First-principles data

| Compound | System | Theory | Remark | Result |
|---|---|---|---|---|
| SiOCH, modeled as methylated amorphous SiO2 with 2.8 Si-CH3 and 1.4 OH per nm² | inhibitor layer of octylphosphonic acid (bound by OctPO3H2 + OH* → PC8H18O3* + H2O), 1.45 nm² cell | optB88-vdW//r²SCAN+rVV10 | r2SCAN+rVV10 missed its lab check on layers' densities and losses; another form might fill its gaps; one patch of a glass that a learned potential made; the slab may have a lower form | differential reaction energy per molecule between coverages of 0 and 0.7 nm⁻² -0.91 eV; differential reaction energy per molecule between coverages of 0.7 and 1.4 nm⁻² -0.06 eV |
| α-Al2O3 (surface orientation (0001), no adsorbates) | ordered monolayer of the sulfonic acid C4H10O3S (R-SO3H → RSO3* + H*, R = butyl, H* on a surface anion) | rev-vdW-DF2 | not checked against measurements; a small difference, which magnifies errors | energy change per molecule added on taking the packing density from 2.56 to 3.41 per nm² (negative if energy is released) -3.1 eV; energy change per molecule added on taking the packing density from 3.41 to 5.11 per nm² (negative if energy is released) -1.6 eV |